Calculated properties

| Crystal | Space group | Case | Functional | Remark | Result |
|---|---|---|---|---|---|
| disilicon dinitride oxide (Si$_2$N$_2$O) | Cmc2$_1$, No. 36 | Zn$_{\mathrm{Si}}$ defect, M$_{tot}$ = 3 μ_B at q = +1, M$_{tot}$ = 2 μ_B at q = 0, metastable state at q = 0 | DD-r2SCAN + one-dimensional multiphonon theory with HSE06 coupling | the spin is unsure; from an extrapolated curve; near or past the s-wave limit, so it only shows fast capture; such values missed their lab check badly, and real capture can be far faster | direct multiphonon-emission cross section for valence-band hole capture at 300 K, q = 0 1.2e-14 cm² |
| beta-Si3N4 | P63/m | interstitial Pt, net spin 1 μB at charge +1 and 0 μB at charge 0 | r2SCAN + one-dimensional multiphonon theory with HSE06 coupling | the carrier changes its orbital on the way; one vibration describes it poorly; from an extrapolated curve; other routes probably dominate; depends on where the coupling is taken; such values missed their lab check badly, and real capture can be far faster | direct multiphonon-emission cross section for valence-band hole capture at 300 K, q = 0 1.7e-17 cm² |
| aluminum nitride (AlN) | - | Ru$_{\mathrm{Al}}$ defect, M$_{tot}$ = 0 μ_B at q = +1, M$_{tot}$ = 1 μ_B at q = 0 | r2SCAN + one-dimensional multiphonon theory with HSE06 coupling | from an extrapolated curve; other routes probably dominate; such values missed their lab check badly, and real capture can be far faster | electron trapping cross-section at 300 K, direct multiphonon mechanism, trap charge +1 before capture 8.8e-22 cm² |
| monoclinic HfO2 | P21/c | La on Hf's site next to interstitial H, net spin 1 μB at charge -1 and 0 μB at charge -2, in a metastable form at charge -1 | DD-r2SCAN + one-dimensional multiphonon theory with HSE06 coupling | one charge is never the lowest (negative U); the host also self-traps holes; from an extrapolated curve; other routes probably dominate; near or past the s-wave limit, so it only shows fast capture; depends on where the coupling is taken; such values missed their lab check badly, and real capture can be far faster | direct multiphonon-emission cross section for valence-band hole capture at 300 K, q = -2 2.8e-18 cm² |
| gallium nitride (GaN) | - | (Li$_{\mathrm{Ga}}$ + H$_{\mathrm{i}}$) complex, M$_{tot}$ = 2 μ_B at q = +1, M$_{tot}$ = 1 μ_B at q = 0 | HISS + one-dimensional multiphonon theory with HSE06 coupling | such values missed their lab check badly, and real capture can be far faster | direct multiphonon-emission cross section for valence-band hole capture at 300 K, q = 0 9.2e-15 cm² |
| InGaZnO4 | P2/m | Hf on In's site next to a vacancy of O, with its cations ordered, on the In site with 6 O neighbours at a mean 2.19 Å and the O site with 1 Ga + 3 In neighbours at a mean 2.15 Å, net spin 1 μB at charge +2 and 0 μB at charge +1, in a metastable form at charge +1 | DD-r2SCAN + one-dimensional multiphonon theory with HSE06 coupling | one charge is never the lowest (negative U); the pair isn't bound at some charges; near or past the s-wave limit, so it only shows fast capture; such values missed their lab check badly, and real capture can be far faster | electron trapping cross-section at 300 K, direct multiphonon mechanism, trap charge +2 before capture 1.1e-11 cm² |
| bixbyite indium oxide | Ia$\bar{3}$, No. 206 | Cu$_{\mathrm{In}}$ defect, on In bonded to 6 O at 2.19 Å on average, magnetization 2 μB per cell at charge 0 and 1 μB per cell at charge -1, not the lowest-energy form at charge 0 | r2SCAN + one-dimensional multiphonon theory with HSE06 coupling | the host also self-traps holes; from an extrapolated curve; other routes probably dominate; near or past the s-wave limit, so it only shows fast capture; such values missed their lab check badly, and real capture can be far faster | direct multiphonon-emission cross section for valence-band hole capture at 300 K, q = -1 4.9e-15 cm² |
| sapphire (alumina) | - | Rh$_{\mathrm{Al}}$ defect, M$_{tot}$ = 0 μ_B at q = 0, M$_{tot}$ = 1 μ_B at q = -1 | HSE06 + one-dimensional multiphonon theory | from an extrapolated curve; such values missed their lab check badly, and real capture can be far faster | electron trapping cross-section at 300 K, direct multiphonon mechanism, trap charge 0 before capture 8.6e-17 cm²; electron trapping cross-section at 150 K, direct multiphonon mechanism, trap charge 0 before capture 9.2e-17 cm²; electron trapping cross-section at 450 K, direct multiphonon mechanism, trap charge 0 before capture 1.1e-16 cm²; C$_n$ (300 K, direct multiphonon capture, defect charge q = 0 before capture) 1.6e-09 cm³/s; local Arrhenius activation energy of the electron-capture cross-section σ$_n$ at about 300 K, trap charge 0 before capture 0.01 eV |